Simulation summary

## Ge₄SO₇ [#146]
HSE06 results
remark: doubtful: it includes the strain energy of another functional's geometry
formation enthalpy: -1.09 eV per atom